Simulation summary

r2SCAN shifted to the HSE06 gap run on TiFeRuGe (F-43m, cubic) finished: long-wavelength refractive index = 4.56, electronic dielectric constant = 20.8, real part of the complex refractive index at 589 nm = 5.41, E_onset (direct absorption, α = 1/μm) = 1.49 eV, computed absorption onset energy minus bandgap = 0.16 eV, E_onset (direct absorption, α = 10/μm) = 1.95 eV
r2SCAN+rVV10 shifted to the HSE06 gap run on Ac4N2Se2S (C2/m, monoclinic) finished: long-wavelength refractive index = 2.51, electronic dielectric constant = 6.31, real part of the complex refractive index at 589 nm = 2.71, Δn (long-wavelength limit) = 0.083, birefringence at 589 nm = 0.115, E_onset (direct absorption, α = 1/μm) = 2.36 eV